compound  case  method  ¹⁴N nuclear quadrupole coupling constant [MHz]  integrated spin magnetization in the atom's Voronoi volume [electrons]
beta-silicon nitride  Ta interstitial, charge +2, spin 3/2, about S6 symmetry, nucleus: N with 3 Si at 1.77 to 1.79 Å and 1 Ta at 2.37 Å, 2.37 Å from the atom with the most spin, mean of 6 alike  r2SCAN on HSE06 geometries  -1.18  0.042